{"compound": "SnPtSe₄", "space_group": "No. 10", "system": "Zr substituting for Sn (Zr_Sn), 1/4 substitution", "method": "optB88-vdW", "density of states within about 0.4 eV of the Fermi level [states/eV per atom]": 0.158}
{"compound": "TaNb₃N₄", "space_group": "No. 187", "system": "S substituting for N (S_N) (next to 6 Nb), 1/16 substitution", "method": "r2SCAN", "density of states within about 0.4 eV of the Fermi level [states/eV per atom]": 0.089}